Within DFT-PBE, CGePb2 (space group No. 186) is found to have a volume of 26.0 Å³/atom.

Within DFT-PBEsol, the Ru-Ni compound RuNi (space group No. 123) is found to have a lowest optical phonon at the zone centre (negative if imaginary) of 186.5 cm⁻¹.

Sc2Ge2Se2S3 (space group P3m1) (-0.5% biaxial strain in the (0001) plane) was studied in rVV10, where its energy relative to the unstrained cell equals 0.458 meV/atom and its mean in-plane stress, positive in tension equals -0.597 GPa.

BaLaNaO6Te (space group No. 216) was studied in DFT-PBE, where its theoretical smallest direct gap equals 2.799 eV.

Ge3Si5 (space group No. 8) (uniaxial strain ε = -1.5% along [100]) was studied in PET-OMat-S (machine-learned potential) (remark: without LO-TO splitting), where its top optical phonon equals 483 cm-1.

manganese tin nitride (Mn3SnN) (space group No. 166) (under biaxial strain of +1.5% in the (0001) plane) was studied in PET-OMat-S (machine-learned potential), where its volume equals 12.5 Å³/atom.

SiC (space group Fm-3m) (on the lattice of GeC) was studied in DFT-PBE, where its mean distance to the nearest neighbour equals 2.196 Å and its mean distance from the Si site to its 6 nearest neighbours equals 2.196 Å.

Within DFT-PBE, sodium bismuth sulfide (space group No. 123) is found to have an energy of formation of -0.67 eV/atom.